Within r2SCAN+rVV10, CsH(110) [Fm-3m] on a LaYO3(001) [Pnma] substrate is found to have a minimum atom–atom distance between film and substrate of 2.39 Å. Within r2SCAN+rVV10 with HSE06 band edges, CaSe(100) [Fm-3m] with a SrGa4O7(100) [C2/c] overlayer is found to have a valence band offset of the film with respect to the substrate of -1.92 eV and a conduction band offset of the film with respect to the substrate of -0.396 eV. CuGaS2(110) [I-42d] with a BeSe(110) [F-43m] overlayer, fit 2 was studied in r2SCAN+rVV10 with HSE06 band edges, where its valence band offset of the film with respect to the substrate equals -0.503 eV and its conduction band offset of the film with respect to the substrate equals 0.649 eV. Bi2GeO5(100) [Cmc21] with a SnO(001) [P4/nmm] overlayer was studied in r2SCAN+rVV10 with HSE06 band edges, where its valence band offset of the film with respect to the substrate equals 3.24 eV and its conduction band offset of the film with respect to the substrate equals -0.0456 eV. Within r²SCAN, SrZn2O3 (space group No. 71) is found to have an ε∞ (r2SCAN) of 4.14. TiB2(0001) [P6/mmm] on an AlAs(111)A [F-43m] substrate was studied in r2SCAN+rVV10 (remark: this method failed a lab check: work of separation), where its W_sep equals 3.10 J m-2. WSi2(001) [I4/mmm] on a La2O2Te(101) [I4/mmm] substrate, fit 2 was studied in r2SCAN+rVV10, where its minimum atom–atom distance between film and substrate equals 2.64 Å and its dipole potential step across the interface equals 2.45 eV. InAs(110) [F-43m] with a Cu2SiS3(010) [Cc] overlayer was studied in r2SCAN+rVV10 with HSE06 band edges, where its valence band offset of the film with respect to the substrate equals -0.355 eV and its conduction band offset of the film with respect to the substrate equals 1.86 eV. P21/c MoO2(010) on Fm-3m ZrO2(111) was studied in r2SCAN+rVV10 (remark: this method failed a lab check: work of separation), where its W_sep equals 0.994 J m-2. Within r2SCAN+rVV10, Ag(100) [Fm-3m] on a Ge(100) [Fd-3m] substrate is found to have a minimum atom–atom distance between film and substrate of 2.66 Å and a dipole potential step across the interface of -0.271 eV. the Sn(100)/SiO2(100) (rutile structure) interface was studied in r2SCAN+rVV10 (remark: this method failed a lab check: a work of adhesion's change between two substrates), where its W_sep equals 0.270 J m-2, its min(W_sep, 2γ_metal) equals 0.265 J m-2 and its contact angle θ equals 124 degrees. When Sn on SiO2 is measured, the work of adhesion is 0.253 J/m² (505 K, liquid metal, in ultrahigh vacuum, sessile drop). Within r2SCAN+rVV10, VB(010) [Cmcm] on a BaMg2As2(0001) [P-3m1] substrate, fit 2 is found to have a minimum atom–atom distance between film and substrate of 2.47 Å and a dipole potential step across the interface of 1.17 eV. Within r2SCAN+rVV10 with HSE06 band edges, V(100) [Im-3m] deposited on Ba2SnO4(001) [I4/mmm] (remark: this method failed a lab check: a barrier's change between two metals on one substrate) is found to have a φBn of 0.0873 eV and a φBp of 4.33 eV. MgAl2Se4 on PbI2 was studied in r2SCAN+rVV10, where its binding energy between the layers equals 9.57 meV/Å², its van der Waals gap equals 3.67 Å and its interlayer dipole step equals 0.00187 eV. eskolaite (Cr2O3) was studied in r²SCAN, where its incompressibility equals 234 GPa. In experiments on Cr2O3 (R-3c), the bulk modulus is 232.5 GPa. Fm-3m NdN(100) on R-3c Al2O3(11-23) was studied in r2SCAN+rVV10 with HSE06 band edges (remark: 4f levels left out), where its valence band offset of the film with respect to the substrate equals 3.08 eV and its conduction band offset of the film with respect to the substrate equals -4.62 eV. Lu(0001) [P63/mmc] on a MoGe2(001) [Pnma] substrate, fit 3 was studied in r2SCAN+rVV10, where its W_sep equals 3.76 J m-2, its minimum atom–atom distance between film and substrate equals 2.72 Å and its Φ(film) − Φ(substrate) equals -1.85 eV. Within r2SCAN+rVV10 with HSE06 band edges, YPtSb(100) [F-43m] with a ZnSb2O6(100) [P42/mnm] overlayer is found to have a valence band offset of the film with respect to the substrate of -2.99 eV and a conduction band offset of the film with respect to the substrate of -0.819 eV. NdGa2(10-12) [P6/mmm] on a BaMg2P2(10-11) [P-3m1] substrate was studied in r2SCAN+rVV10 (remark: this method failed a lab check: work of separation), where its W_sep equals 1.09 J m-2. Within r2SCAN+rVV10, BP(111)B [F-43m] on a BaCO3(001) [Pnma] substrate is found to have a W_sep of 0.652 J m-2, a minimum atom–atom distance between film and substrate of 1.41 Å and a dipole potential step across the interface of 2.61 eV. the β-AlGaO3/β-(Al0.75Ga0.25)2O3 heterojunction, pseudomorphic on β-AlGaO3(010) was studied in a dielectric-dependent hybrid + spin-orbit coupling, where its conduction band offset of the second layer with respect to the first layer equals 0.406 eV, its calculated band gap of the first layer equals 6.41 eV and its calculated band gap of the second layer equals 6.93 eV. Within r2SCAN+rVV10, Pd(100) [Fm-3m] on a Cs2HgO2(001) [I4/mmm] substrate is found to have a minimum atom–atom distance between film and substrate of 3.30 Å and a dipole potential step across the interface of 2.44 eV. Within r2SCAN+rVV10, F-43m BeTe(110) on P63/mmc SrCuAs(10-10) is found to have a W_sep of 0.479 J m-2, a minimum atom–atom distance between film and substrate of 2.26 Å and a dipole potential step across the interface of 0.489 eV. Within r2SCAN+rVV10, K2PtCl4(111) [P4/mmm] on a Si(110) [Fd-3m] substrate, fit 2 is found to have a W_sep of 0.965 J m-2, a minimum atom–atom distance between film and substrate of 2.12 Å and a dipole potential step across the interface of -0.875 eV.